Computed values

compound	symmetry	case	functional	remark	result
2H-CuGaO2	P63/mmc	ε_biax = +1% in the (11-20) plane	DFT-LDA	-	strain energy 2.830 meV atom⁻¹; mean in-plane stress (negative in compression) 4.264 GPa
ZrSnS2Se2	-	ultrathin sheet, uniaxial strain of +2% parallel to the shortest primitive vector	optB88-vdW	doubtful: this method may have relaxed the cell to another structure than the given one	strain energy 2.140 meV atom⁻¹